Computed values

Task: estimate the HSE06-D3(BJ)//r2SCAN+rVV10 result for the reaction [C6H5FN]* + HfCl4 → Cl* + [C6H5FN]HfCl3 at a full inhibitor layer of FC6H4NH2 (bound by FC6H4NH2 + OH* → C6H5NF* + H2O; 3.3 per nm²) on a-HfO<sub>2</sub> (6.7 OH/nm²) (A = 1.19 nm² per cell) (remark: not checked against measurements; from a constrained structure, not a true saddle; one patch of a glass that a learned potential made; the constraint may raise the top).
Answer: transition-state energy (relative to the separated reactants) -0.15 eV and activation barrier (from the adsorbed state) 0.57 eV